Simulation summary

[ωB97M(2) with measured sublimation enthalpies and rev-vdW-DF2's formation energy of the solid] reaction Co(iPr-dad)2(g) + AlH(CH3)2(g) → CoAl(s) + 14/3 CH3CCH(g) + 4 HCN(g) + 49/6 H2(g), iPr-dad: 1,4-diisopropyl-1,4-diazabutadiene (remark: the same calculation in ωB97M-V missed its lab check): reaction enthalpy ΔH at T = 298 K = 13.84 eV
[PBEsol] Cl segregated at the Σ5 (210)[001] symmetric tilt grain boundary in fcc Au, one solute per 0.76 nm² of boundary area (remark: only its sign in r2SCAN was checked against measurements): Δ(2γ_int) per solute atom in the Rice-Wang model, solute in the as-cleaved position (negative = embrittling) = -1.44 eV
[RPBE//rev-vdW-DF2] the reaction Si2Cl6* → 2 SiCl3* on Si-terminated IrSi(011) (axes b < a < c) precovered with 19.1 Ir per nm², 1.57 nm² cell (remark: the surface itself rearranges; DFT didn't follow the whole path; the saddle is mainly another motion than the bond's breaking; the reactant is unbound in this method, so this means little): forward barrier Ea,fwd, referenced to the adsorbed reactant = 0.96 eV
[RPBE] diffusion of the interstitial C along the Σ5 (310)[001] symmetric tilt grain boundary in fluorite NiSi2 (remark: not checked against measurements): migration energy barrier in the [001] direction = 1.62 eV, migration energy barrier in the [13̄0] direction = 1.79 eV, migration barrier along the easiest direction, referenced to bulk = 1.17 eV, migration barrier in the easiest direction minus the bulk's, plus the segregation energy = -0.85 eV
[optB88-vdW//rev-vdW-DF2] CoH(PF₃)₄* → Co(PF₃)₄* + H* over Si-terminated CoSi₂(111) in the presence of 2.7 N(CH₃)₂ per nm², 1.49 nm² surface supercell (remark: the same calculation in rev-vdW-DF2 missed its lab check on clean surfaces' barriers): forward barrier Ea,fwd, referenced to the adsorbed reactant = 0.10 eV, energy of the activated complex relative to the reactant in the gas phase = -1.06 eV, TS energy shift, covered minus clean surface, gas-referenced = -1.19 eV
[ωB97M-V/C-PCM//B3LYP-D4] hydrolytic cleavage of the aluminum–nitrogen bond of the AlN model compound AlCl₂(H₂O)-NH₂ by H2O in an aqueous medium, microsolvated by 3 additional waters, hydrolysis in pure water (remark: this method missed its lab check; includes the metal's uptake of water; the metal may hold too few waters): free energy of the pre-reaction complex with respect to the isolated reactants at 25 °C = -19.2 kJ/mol, G(TS) − ΣG(isolated reactants) for Al–N bond cleavage at 25 °C = 26.1 kJ/mol, ΔGPC relative to isolated reactants (T = 25 °C) = -24.8 kJ/mol
[HSE06] cubic ordered Ga₀.₇₅Al₀.₂₅P (P4̄3m, No. 215), Na replacing Ga, atomically ordered alloy, each species in equilibrium with its pure elemental phase (remark: not checked against measurements): defect formation energy E^f for a mid-gap Fermi level = 2.70 eV, equilibrium charge state for a mid-gap Fermi level = -2 e, defect formation energy ΔHD,q (q = 0, EF = EV) = 3.76 eV, defect formation energy ΔHD,q (q = -1, EF = EV) = 4.21 eV, defect formation energy ΔHD,q (q = -2, EF = EV) = 4.99 eV
[r2SCAN] amorphous phase of In-Ga-Zn-O with 2:3:1 cation stoichiometry, 24 In atoms, non-defective cell, melt-quench realization 5 (remark: not checked against measurements; a learned potential made the glass): mean initial-state 1s binding energy of the 8 In atoms bound to 5 O minus that of all In atoms = 0.06 eV, mean initial-state 1s binding energy of the 16 In atoms bound to 6 O minus that of all In atoms = -0.03 eV
[DD-r2SCAN] alpha-quartz SiO2 (P3221), N on O's site next to interstitial F, net spin 1 μB at charge -1 and 0 μB at charge -2 (remark: it has rearranged away from the named sites; the pair isn't bound at some charges; such values missed their lab check): ΔE_rel at q = -1, initial geometry q = -2 = 1.65 eV, ΔE_rel at q = -2, initial geometry q = -1 = 2.55 eV
[PBEsol] cubic titanium nitride (TiN) (Fm3̄m, No. 225), close-packed A-type ledge, whose riser is a square microfacet, on the (111) face (titanium termination), unreconstructed single-height step, (335) vicinal with 9.5 Å terraces, PBEsol 2nd-most-stable edge at midpoint μ, minimum coordination 3 at Ti, surplus of 0.33 N atoms per period over bulk plus terraces, Ti atom of 5-fold coordination (r < 2.53 Å): atomic shift from the bulk-truncated position perpendicular to the vicinal plane (positive toward the vacuum) = -0.04 angstrom, average bond length change relative to bulk = -0.6 %, centroid of the occupied d-projected DOS with respect to EF = -3.17 eV
[binary-encounter-Bethe (BEB) theory on G0W0 levels//ωB97X-D3(BJ)] gaseous SeO(OH), name: hydroxooxoselenium (remark: not checked against measurements): σ_ion (total, electron impact, 10 eV) = 0.0524 Å², σ_ion (total, electron impact, 12 eV) = 0.225 Å², σ_ion (total, electron impact, 15 eV) = 0.835 Å², σ_ion (total, electron impact, 20 eV) = 2.31 Å², σ_ion (total, electron impact, 30 eV) = 4.51 Å², σ_ion (total, electron impact, 50 eV) = 6.55 Å²
[HSE06 ΔSCF] SiO₂ on the Si₃N₄ substrate, N atom (bonded to 1 B at 1.49 Å and 2 Si at 1.77 Å; bonded to the added B; 5.2 Å into the amorphous Si3N4 from the interface) at a Si dangling bond (backed by three N) with B in place of the Si (charge -2; 6.6 Å into the amorphous Si3N4 from the interface) in a stack (remark: atoms' shifts narrowly missed their lab check; one small model of the interface; its carriers may lie in a trap of the stack's own): core-level shift (CLS) of N 1s from its mean binding energy inside the pristine (defect-free) amorphous Si₃N₄ = -0.87 eV
[binary-encounter-Bethe (BEB) theory on G0W0 levels//ωB97X-D3(BJ)] gaseous AlBr3, name: aluminium tribromide (remark: this method missed its lab check): maximum total EI cross section = 15.1 Å²
[RPBE//rev-vdW-DF2] CH₃CH₂I(ads) → CH₂CH₂I(ads) + H(ads) on Rh(111) at a PF₃ precoverage of 3.0 nm⁻², 1.01 nm² surface supercell (remark: an adsorbed state may be short-lived; further bonds break past the saddle): activation barrier for the back reaction starting from separately adsorbed products = 0.41 eV
[r2SCAN] amorphous phase of In-Ga-Zn-O with 1:4:1 cation stoichiometry, O atom (bonded to 1 In and 3 Ga; to 1 In and 2 Ga without the defect; 2.36 Å from the defect) at an O vacancy (charge +2; the missing O was bonded to 3 In and 1 Ga; nearest metals In at 2.4 Å, In at 2.5 Å, In at 2.5 Å, Ga at 2.5 Å and Ga at 3.2 Å) (remark: such values missed their lab check; a learned potential made the glass; includes a lasting rearrangement of the glass): NQCC C_Q for ¹⁷O = 2.27 MHz, quadrupole asymmetry parameter η = 0.25
[r2SCAN] amorphous oxide of Ga and Zn in the atomic ratio 5:1, O atom (bonded to 3 Ga; 3.79 Å from the defect) at interstitial H (charge -1; as a hydroxyl; nearest metals Ga at 2.3 Å, Zn at 2.4 Å, Ga at 2.6 Å, Ga at 3.1 Å and Zn at 3.2 Å) (remark: not checked against measurements; a learned potential made the glass; metals trap two of the electrons; without the cell's charged background, about 0.2 eV higher per unit of positive charge; with the core hole its sign may differ): O 1s binding energy shift without final-state effects, relative to the O average in the defect-free film = 0.14 eV, initial-state O 1s core-level shift (CLS) from the same atom's binding energy in the pristine structure = 0.02 eV
[DD-PBE0 on HSE06 geometries] Ge, S substitutional paired with O at an interstitial site, at the measured lattice, charge +1, spin 1/2, about C1 symmetry, nucleus: Ge with 4 Ge at 2.44 to 2.45 Å, 6.08 Å from the atom with the most spin: Voronoi spin population of the atom = 0.022 electrons
[HSE06] ferroelectric LiTaO3 (R3c), Zr on Li's site (remark: less sure for a partly filled d or f shell; the host's gap is unsure): (+1/+3) charge transition level below the CBM = 0.50 eV
[r2SCAN+rVV10] amorphous Al₂O₃ surface with OH at an areal density of 7.2 nm⁻², Zr atom (in C12H33N4Zr; bonded to 4 N, and to O of the surface) of reacted Zr(NEtMe)4 (turned into C12H33N4Zr (with H from the slab, on O)), adsorbed at an areal density of 0.45/nm² (remark: one small patch, and a learned potential made the glass; the surface is metastable, as it has a lower form; other products may be lower): shortest Zr–N bond = 2.04 angstrom, longest Zr–N bond length = 2.38 angstrom, d(Zr–O_surf) = 2.24 angstrom, vertical offset Δz from the highest non-H atom of the pre-adsorption surface = 1.6 angstrom
[DD-PBE0 on HSE06 geometries] ordered Hf₀.₅Zr₀.₅O₂ (Pc, No. 7), La replacing Hf paired with Ti replacing Hf, polar orthorhombic phase, Hf and Zr in alternate (001) planes, charge 0, spin 1/2, about C1 symmetry, nucleus: Ti with 7 O at 1.86 to 2.40 Å, part of the defect, 2.16 Å from the atom with the most spin (remark: transition-metal guests' couplings missed their lab check; a lower, rearranged state exists; the orbital term is left out, and may be large): axial component of the ⁴⁷Ti hyperfine tensor, (A∥ − a_iso)/2 = 0.21 MHz
[r2SCAN] NbN (P-6m2), interstitial Pd: q_Bader(Pd) = -0.48 e, local magnetic moment on Pd = 0 Bohr magnetons, relaxation volume = 23.2 Å3, minimum Pd-N distance = 1.96 angstrom, minimum Pd-Nb distance = 2.35 angstrom
[r2SCAN+rVV10] porous organosilicate glass (SiCOH) with two methyl groups to three Si (modelled as Si27C18O45H54), reaction Si-O + H2S → Si-SH + H-O of one molecule with one Si-O bond, at one 1.62 Å bond picked as typical, with the attacked Si bonded to 3 O and 1 C, and the leaving O to 2 Si at an angle of 141° to the bond (remark: the glass is a bond-switching model): change in zero-point energy on forming the prereaction complex from the gas-phase molecule and the empty glass = 0.03 eV, ΔE_ZPE for the reaction (starting from the free gas and the empty glass) = 0.12 eV
[r2SCAN] β-Si₃N₄, B replacing Si paired with Ti replacing Si, charge -1, atom: N with 1 B at 1.56 Å, 1 Si at 1.70 Å and 1 Ti at 1.85 Å, 1.6 Å from the defect: N Bader charge q (ground state) = -1.95 e, N Bader charge variation ΔQ with respect to the perfect lattice = 0.36 e
[r2SCAN+rVV10] slab model of the orthorhombic Pca21 HfO₂ (010) surface (free-standing, 6 cation layers), polar axis c, 2×1 cell, bare, doped with 2 N for O and 1 O vacancy per 53 Å² cell, dopants in the second cation layer at the face with the higher vacuum level before doping (remark: this method missed its lab check; the doped film is only metastable with the dopants in the middle; includes a rearrangement of a face with the dopants in the middle): E_seg relative to the film center (negative favors segregation) = -0.139 eV per N